one Sn adatom at the triangular-microfaceted B step of the Ru(0001) surface by RPBE (remark: the same calculation in r2SCAN+rVV10 missed its lab check on barriers) -> diffusion barrier for hops on the terrace above the step 0.105 eV, step-edge diffusion barrier (hopping along the step's foot) 0.314 eV, Ea for step descent by hopping (initial state at the upper step edge) 0.484 eV, saddle-point energy for hopping down the step relative to the terrace-diffusion saddle point 0.479 eV, interlayer diffusion barrier by the exchange (push-out) mechanism, from the upper step edge 0.824 eV, excess energy of the exchange-descent transition state over the terrace-diffusion transition state 0.819 eV
Ru adatom at a close-packed Au(100) step by PBEsol (remark: the same calculation in r2SCAN+rVV10 missed its lab check on barriers; the adatom is metastable, as it's lower once it enters or rearranges the surface) -> diffusion barrier for hops on the terrace above the step 1.307 eV, step-edge diffusion barrier (hopping along the step's foot) 0.699 eV, Ea for step descent by hopping (initial state at the upper step edge) 1.597 eV, saddle-point energy for hopping down the step relative to the terrace-diffusion saddle point 0.297 eV
a single Ti adatom at a close-packed step of Nb(110) by RPBE (remark: the same calculation in r2SCAN+rVV10 missed its lab check on barriers; functionals disagree on its spin; the slab's magnetism may be an artefact) -> diffusion barrier for hops on the terrace above the step 0.132 eV, step-edge diffusion barrier (hopping along the step's foot) 0.296 eV, Ea for step descent by hopping (initial state at the upper step edge) 1.164 eV, saddle-point energy for hopping down the step relative to the terrace-diffusion saddle point 0.952 eV, interlayer diffusion barrier by the exchange (push-out) mechanism, from the upper step edge 0.535 eV, excess energy of the exchange-descent transition state over the terrace-diffusion transition state 0.323 eV
Fe adatom at a close-packed Ta(110) step by RPBE (remark: the same calculation in r2SCAN+rVV10 missed its lab check on barriers) -> diffusion barrier for hops on the terrace above the step 0.442 eV, step-edge diffusion barrier (hopping along the step's foot) 0.439 eV, Ea for step descent by hopping (initial state at the upper step edge) 1.184 eV, saddle-point energy for hopping down the step relative to the terrace-diffusion saddle point 0.743 eV, interlayer diffusion barrier by the exchange (push-out) mechanism, from the upper step edge 0.595 eV, excess energy of the exchange-descent transition state over the terrace-diffusion transition state 0.154 eV
one Zr adatom at the triangular-microfaceted B step of the Cu(111) surface by PBEsol (remark: the same calculation in r2SCAN+rVV10 missed its lab check on barriers; the adatom is metastable, as it's lower once it enters or rearranges the surface) -> diffusion barrier for hops on the terrace above the step 0.029 eV, step-edge diffusion barrier (hopping along the step's foot) 0.198 eV, Ea for step descent by hopping (initial state at the upper step edge) 1.152 eV, saddle-point energy for hopping down the step relative to the terrace-diffusion saddle point 1.123 eV, interlayer diffusion barrier by the exchange (push-out) mechanism, from the upper step edge 0.041 eV, excess energy of the exchange-descent transition state over the terrace-diffusion transition state 0.012 eV
a single Zr adatom at a B step (with a triangular microfacet) of Al(111) by PBEsol (remark: the same calculation in r2SCAN+rVV10 missed its lab check on barriers; the search for paths was incomplete; a lower site may have been missed; the adatom is metastable, as it's lower once it enters or rearranges the surface; a saddle lies slightly off the traced path) -> diffusion barrier for hops on the terrace above the step 0.250 eV, step-edge diffusion barrier (hopping along the step's foot) 0.139 eV, Ea for step descent by hopping (initial state at the upper step edge) 0.989 eV, saddle-point energy for hopping down the step relative to the terrace-diffusion saddle point 0.986 eV, interlayer diffusion barrier by the exchange (push-out) mechanism, from the upper step edge 0.002 eV, excess energy of the exchange-descent transition state over the terrace-diffusion transition state 0.000 eV
isolated Hf adatom at the A-type step (square microfacet) of Os(0001) by PBEsol (remark: the same calculation in r2SCAN+rVV10 missed its lab check on barriers) -> diffusion barrier for hops on the terrace above the step 0.402 eV, step-edge diffusion barrier (hopping along the step's foot) 0.812 eV, Ea for step descent by hopping (initial state at the upper step edge) 0.822 eV, saddle-point energy for hopping down the step relative to the terrace-diffusion saddle point 0.718 eV, interlayer diffusion barrier by the exchange (push-out) mechanism, from the upper step edge 1.028 eV, excess energy of the exchange-descent transition state over the terrace-diffusion transition state 0.925 eV
a single Mg adatom at an A step (with a square microfacet) of Ni(111) by r2SCAN+rVV10 (remark: this method missed its lab check on barriers) -> diffusion barrier for hops on the terrace above the step 0.026 eV, step-edge diffusion barrier (hopping along the step's foot) 0.158 eV, Ea for step descent by hopping (initial state at the upper step edge) 0.545 eV, saddle-point energy for hopping down the step relative to the terrace-diffusion saddle point 0.518 eV, interlayer diffusion barrier by the exchange (push-out) mechanism, from the upper step edge 0.919 eV, excess energy of the exchange-descent transition state over the terrace-diffusion transition state 0.893 eV